Computed values

BaLa2S4 (I-42d, No. 122) by r²SCAN+rVV10 → lowest optical phonon frequency ω_opt(Γ) 77 cm-1, maximum zone-center phonon frequency with LO-TO splitting 304 cm-1
KSb(PO4)2 (R-3, No. 148) by DFT-HSE06 → calculated electronic band gap 5.19 eV